Within HSE06 on r²SCAN geometries, an In atom (bonded to 5 O; to 6 O without the defect; 2.55 Å from the defect) at an O vacancy (charge 0; the missing O was bonded to 1 In and 2 Ga; nearest metals Ga at 1.3 Å, Ga at 1.7 Å, In at 2.5 Å, Ga at 3.1 Å and Ga at 3.4 Å) in a-In–Ga–Zn–O with cation ratio In:Ga:Zn = 1:4:1 (remark: such values missed their lab check, which had only other elements; a learned potential made the glass) is found to have a ¹¹⁵In NMR quadrupolar coupling parameter C_Q of 278 MHz.
An In atom (bonded to 6 O; 3.35 Å from the defect) at interstitial H (charge -1; as a hydroxyl; nearest metals Ga at 2.3 Å, Ga at 2.8 Å, In at 3.3 Å, In at 3.3 Å and In at 3.6 Å) in a-InGaZnO4 model prepared by cooling at 270 K/ps was studied in HSE06 on r²SCAN geometries (remark: such values missed their lab check, which had only other elements; a learned potential made the glass; metals trap two of the electrons, and in HSE06 such forms are almost never as stable as charge +1), where its ¹¹⁵In NMR quadrupolar coupling parameter C_Q equals -193 MHz.
Within HSE06 on r²SCAN geometries, an In atom (bonded to 6 O at 2.07 to 2.31 Å) in a-In–Ga–Zn–O with cation ratio In:Ga:Zn = 2:1:1 (sample 3, generated by quenching, no defect introduced) (remark: such values missed their lab check, which had only other elements; a learned potential made the glass) is found to have a ¹¹⁵In NMR quadrupolar coupling parameter C_Q of -231 MHz.
Within LAK on r²SCAN geometries, an In atom (bonded to 6 O; 3.24 Å from the defect) at an O vacancy (charge 0; the missing O was bonded to 3 In; nearest metals In at 1.7 Å, In at 1.8 Å, In at 2.2 Å, In at 3.2 Å and Ga at 3.6 Å) in a-In–Ga–Zn–O with cation ratio In:Ga:Zn = 3:1:1 (remark: such values missed their lab check, which had only other elements; a learned potential made the glass) is found to have a ¹¹⁵In NMR quadrupolar coupling parameter C_Q of 206 MHz.
An In atom (bonded to 5 O; 3.62 Å from the defect) at an O vacancy (charge +2; the missing O was bonded to 3 In; nearest metals In at 2.2 Å, In at 2.3 Å, In at 2.3 Å, In at 3.6 Å and In at 3.6 Å) in amorphous InGaO_x (In/Ga = 3/1) was studied in HSE06 on r²SCAN geometries (remark: such values missed their lab check, which had only other elements; a learned potential made the glass), where its ¹¹⁵In NMR quadrupolar coupling parameter C_Q equals 195 MHz.
Within HSE06 on r²SCAN geometries, an In atom (bonded to 5 O; 3.38 Å from the defect) at interstitial H (charge -1; as H on metal; nearest metals In at 1.8 Å, In at 2.7 Å, In at 2.7 Å, In at 3.1 Å and In at 3.1 Å) in a-In–Ga–Zn–O with cation ratio In:Ga:Zn = 10:1:1 (remark: such values missed their lab check, which had only other elements; a learned potential made the glass; usually not the lowest form at this charge) is found to have a ¹¹⁵In NMR quadrupolar coupling parameter C_Q of 124 MHz.
An In atom (bonded to 5 O at 2.06 to 2.30 Å) in a-In–Ga–Zn–O with cation ratio In:Ga:Zn = 5:1:3 (sample 1, generated by quenching, no defect introduced) was studied in r2SCAN meta-GGA (remark: such values missed their lab check, which had only other elements; a learned potential made the glass), where its ¹¹⁵In NMR quadrupolar coupling parameter C_Q equals -231 MHz and its electric field gradient asymmetry parameter equals 0.59.
Within HSE06 on r²SCAN geometries, an In atom (bonded to 5 O at 2.07 to 2.22 Å) in a-In–Ga–Zn–O with cation ratio In:Ga:Zn = 1:2:1 (sample 1, generated by quenching, no defect introduced) (remark: such values missed their lab check, which had only other elements; a learned potential made the glass) is found to have a ¹¹⁵In NMR quadrupolar coupling parameter C_Q of 166 MHz.